Computed values

When 4H-SiC (P63mc) with Te on 1.56% of the C sites (7.6×10²⁰ cm⁻³) (periodic array of neutral dopants, site beside 4 Si (hexagonal), at the undoped r2SCAN lattice, site symmetry m, no spin-orbit coupling) is calculated with TASK on r2SCAN geometries (remark: not checked against measurements; another form is close in energy, and other methods may prefer it), the doping-induced shift of the lowest level of the split conduction band edge is -1.100 eV, the lowest-sublevel spectral weight of the split conduction band minimum (CBM) is 13 %, the ΔEC on doping, 2nd-lowest sublevel of the split edge is -0.098 eV, the spectral weight of the second-lowest level formed by splitting of the conduction band edge Ec is 16 %, the doping-induced conduction band edge shift ΔEc for the third split level from the bottom is -0.013 eV and the spectral weight of the third-lowest CBM-derived level is 63 %.

When N-doped CdTe (F-43m, 4.5×10²⁰ cm⁻³, 3.12% of Te sites substituted) (neutral dopant repeated periodically, cell clamped at the dopant-free r2SCAN+rVV10 lattice, SO coupling ignored) is calculated with LAK on r2SCAN geometries (remark: not checked against measurements), the doping-induced shift of the lowest level of the split conduction band edge is -0.232 eV, the lowest-sublevel spectral weight of the split conduction band minimum (CBM) is 84 %, the ΔEC on doping, 2nd-lowest sublevel of the split edge is 0.745 eV and the spectral weight of the second-lowest level formed by splitting of the conduction band edge Ec is 11 %.

We ran LAK on r2SCAN geometries on Fd-3m Si_(1−x)S_x with x = 0.781% (3.9×10²⁰ substitutional S atoms per cm³) (periodic neutral impurities, r2SCAN lattice of the undoped host, spin-orbit coupling neglected) (remark: not checked against measurements; its carriers are neither clearly free nor bound; the conduction band edge is ill-defined) and found that its doping-induced shift of the lowest level of the split conduction band edge is -0.219 eV, its lowest-sublevel spectral weight of the split conduction band minimum (CBM) is 41 %, its ΔEC on doping, 2nd-lowest sublevel of the split edge is 0.027 eV, its spectral weight of the second-lowest level formed by splitting of the conduction band edge Ec is 32 %, its doping-induced conduction band edge shift ΔEc for the third split level from the bottom is 0.188 eV and its spectral weight of the third-lowest CBM-derived level is 26 %.

When SiGe (F-43m) with Se on 6.25% of the Si sites (1.5×10²¹ cm⁻³) (ordered alloy, periodic array of neutral dopants, at the undoped r2SCAN lattice, site symmetry -43m, no spin-orbit coupling) is calculated with TASK on r2SCAN geometries (remark: not checked against measurements; its carriers are neither clearly free nor bound; the conduction band edge is ill-defined), the doping-induced shift of the lowest level of the split conduction band edge is -0.439 eV, the lowest-sublevel spectral weight of the split conduction band minimum (CBM) is 49 %, the ΔEC on doping, 2nd-lowest sublevel of the split edge is 0.139 eV and the spectral weight of the second-lowest level formed by splitting of the conduction band edge Ec is 44 %.

We ran r²SCAN on Ge-doped MgZnO2 (Pmc2₁) with 3.12% of the Mg sites replaced by Ge (6.6×10²⁰ cm⁻³) (neutral dopants arranged periodically in an ordered alloy, fixed undoped r2SCAN cell, without spin-orbit interaction) (remark: not checked against measurements) and found that its doping-induced shift of the lowest level of the split conduction band edge is -1.319 eV, its lowest-sublevel spectral weight of the split conduction band minimum (CBM) is 16 %, its ΔEC on doping, 2nd-lowest sublevel of the split edge is 0.215 eV and its spectral weight of the second-lowest level formed by splitting of the conduction band edge Ec is 82 %.

When MgZnO2 in space group Pmc2₁ doped to 1.3×10²¹ cm⁻³ with Mo on the Mg sublattice (6.25% of sites) (ordered alloy, periodic array of neutral dopants, at the undoped r2SCAN lattice, site symmetry 1, no spin-orbit coupling) is calculated with LAK on r2SCAN geometries (remark: not checked against measurements; another form is close in energy, and other methods may prefer it), the doping-induced shift of the lowest sublevel of the split conduction band edge (majority spin) is -0.298 eV, the lowest majority-spin CBM sublevel spectral weight is 44 %, the change in energy on doping of the second-lowest component of the split majority-spin conduction band edge is 0.067 eV and the spectral weight of the second-lowest component of the split conduction band edge, spin majority is 53 %.

We ran LAK on r2SCAN geometries on Fd-3m Ge_(1−x)Mn_x with x = 1.56% (6.8×10²⁰ substitutional Mn atoms per cm³) (neutral dopants in a periodic supercell, undoped r2SCAN lattice parameters, without SOC, CBM taken at L) (remark: not checked against measurements; its carriers are neither clearly free nor bound) and found that its doping-induced shift of the lowest level of the split conduction band edge (minority spin) is 0.033 eV, its spectral weight of the lowest component of the split conduction band minimum in the minority-spin channel is 80 %, its ΔE_CBM (doped − undoped, 2nd-lowest sublevel, minority spin) is 0.301 eV and its spectral weight of the second-lowest-energy component of the split conduction band minimum in the minority-spin channel is 10 %.

We ran TASK on r2SCAN geometries on cubic In2O3 (space group Ia-3) in which Bi replaces 1.56% of the In atoms (4.8×10²⁰ cm⁻³) (r2SCAN cell dimensions of the dopant-free crystal, periodic neutral dopants on 6-coordinate sites with O ligands, local point group -3, spin-orbit effects excluded) (remark: not checked against measurements; another form is close in energy, and other methods may prefer it) and found that its doping-induced shift of the lowest level of the split conduction band edge is -1.638 eV, its lowest-sublevel spectral weight of the split conduction band minimum (CBM) is 13 %, its ΔEC on doping, 2nd-lowest sublevel of the split edge is 0.165 eV and its spectral weight of the second-lowest level formed by splitting of the conduction band edge Ec is 86 %.